Simulation summary

Zr at the Cu Σ3 (112)[1-10] symmetric tilt GB (fcc) (area per solute atom of 0.63 nm²) was studied in RPBE (remark: the same calculation in r2SCAN missed its lab check), where its min E_seg vs. substitutional solute in bulk Cu (E_seg < 0: segregation favored) equals -0.57 eV.